{"formula": "MgCd₂S₃", "sg": "P3̄m1", "xc": "DFT-r2SCAN", "a-axis length [angstrom]": 3.800, "c [angstrom]": 9.323, "D_calc [g/cm^3]": 4.917, "average distance from each atom to its closest neighbor [angstrom]": 2.673}
{"formula": "Pb₂Ti₃O₈", "sg": "C2/m", "case": "+0.5% (010) biaxial strain", "xc": "DFT-PBEsol", "V/N [Å³ per atom]": 13.6}
{"formula": "Ga₃AlPAs₃", "sg": "Pmm2", "xc": "DFT-PBEsol", "remark": "without LO-TO splitting", "highest-frequency Γ mode without LO–TO splitting [cm-1]": 414}
{"formula": "KIBr2", "sg": "P63/mmc", "xc": "DFT-HSE06", "computed band-gap energy [eV]": 2.93}
{"formula": "YRe₂Ga₂C", "sg": "P4/mmm", "xc": "DFT-PBEsol", "V/N [Å³ per atom]": 15.4}
{"formula": "MgPt2Ga", "sg": "I4/mmm", "xc": "DFT-PBEsol", "V/N [Å³ per atom]": 14.8}
{"formula": "CoNiCuSn₂", "sg": "P3m1", "xc": "DFT-PBEsol", "bulk elastic modulus [GPa]": 141}
{"formula": "γ-TeO₂", "sg": "P2₁2₁2₁", "case": "strained +3% in shear between [010] and [001]", "xc": "optB88-vdW", "remark": "doubtful: it relaxed to a cell whose proportions differ from the given one's by over 8%", "strain energy [meV atom⁻¹]": 2.245, "τ [GPa]": 1.524}